ωB97M-V//ωB97X-D3(BJ) predicts that the gas-phase dissociation ZnMe2(py)⁺ → ZnMe(py) + CH3⁺ (py: pyridine) (remark: not checked against measurements) has a dissociation energy at 0 K of 5.35 eV.

ωB97M-V//ωB97X-D3(BJ) predicts that the gas-phase dissociation Si(iBu)Cl3⁺ → SiCl3 + iBu⁺ (rearranged) (remark: not checked against measurements) has a dissociation energy at 0 K of 0.40 eV.

ωB97M-V//ωB97X-D3(BJ) predicts that the gas-phase dissociation InCl2(SMe)⁺ → InCl(SMe) + Cl⁺ (remark: not checked against measurements) has a dissociation energy at 0 K of 7.60 eV.

ωB97M-V//ωB97X-D3(BJ) predicts that the gas-phase dissociation HfCl2(NEt2)⁻ → HfCl(NEt2) + Cl⁻ (remark: not checked against measurements; the spin-orbit correction may lower a closed shell slightly too much) has a dissociation energy at 0 K of 2.40 eV.

ωB97M-V//ωB97X-D3(BJ) predicts that the unimolecular decomposition of gaseous Ni(NH3)⁺ to NH3⁺ and atomic nickel (remark: not checked against measurements) has a dissociation energy at 0 K of 5.19 eV.

ωB97M-V//ωB97X-D3(BJ) gives the gas-phase dissociation Si(O)H(OH)⁺ → Si(O)H⁺ (rearranged) + OH (remark: not checked against measurements) a dissociation energy at 0 K of 0.97 eV.

ωB97M-V//ωB97X-D3(BJ) gives the gas-phase dissociation SiCpCl2⁻ → SiCl2 + Cp⁻ (remark: not checked against measurements) a dissociation energy at 0 K of 2.07 eV.

ωB97M-V//ωB97X-D3(BJ) predicts that the gas-phase dissociation HfCl4(NMe3)⁻ → HfCl4⁻ + NMe3 (remark: not checked against measurements) has a dissociation energy at 0 K of 0.62 eV.

ωB97M-V//ωB97X-D3(BJ) predicts that the gas-phase reaction PS2⁻ → PS⁻ + S (remark: not checked against measurements) has a dissociation energy at 0 K of 4.77 eV.

ωB97M-V//ωB97X-D3(BJ) gives the gas-phase reaction C2F3Br⁻ → CFBrCF⁻ + F (parent molecule: bromotrifluoroethylene) (remark: not checked against measurements) a dissociation energy at 0 K of 3.46 eV.

ωB97M-V//ωB97X-D3(BJ) gives the gas-phase dissociation ZnCl(OAc)⁺ (rearranged) → ZnCl⁺ + OAc (remark: not checked against measurements) a dissociation energy at 0 K of 3.01 eV.

ωB97M-V//ωB97X-D3(BJ) predicts that the gas-phase dissociation AlMeI2⁻ → AlMeI + I⁻ (remark: not checked against measurements) has a dissociation energy at 0 K of 1.72 eV.

ωB97M-V//ωB97X-D3(BJ) predicts that the gas-phase dissociation Si(OMe)3(OAc)⁻ → Si(OMe)2(OAc)⁻ (rearranged) + OCH3 (remark: not checked against measurements; the ion is at best metastable) has a dissociation energy at 0 K of 2.89 eV.

ωB97M-V//ωB97X-D3(BJ) predicts that bond scission of CuI⁺ in vacuum leading to separated Cu⁺ and I (remark: not checked against measurements; includes a large, rough spin-orbit shift) has a dissociation energy at 0 K of 1.73 eV.

ωB97M-V//ωB97X-D3(BJ) predicts that the gas-phase dissociation InMe(NHtBu)⁺ → InMe⁺ + NHtBu (remark: not checked against measurements) has a dissociation energy at 0 K of 2.95 eV.

ωB97M-V//ωB97X-D3(BJ) predicts that the NbFCl3⁺ + F dissociation pathway of isolated NbF2Cl3⁺ (remark: not checked against measurements) has a dissociation energy at 0 K of 2.00 eV.